Task: estimate the r2SCAN+rVV10 result for the band of the umbrella of CH3 bonded to O (one mode per cell) at the reacting site after the step O-H* + SiMe3(OMe) → O-SiMe2(OMe)* + CH4 on amorphous SiO2 with 4.1 OH per nm² (1.5 nm² cell) (remark: not checked against measurements; one small patch, and a learned potential made the glass; the product may have lower forms).
Answer: surface-normal component of the infrared intensity per cell 0.0 km/mol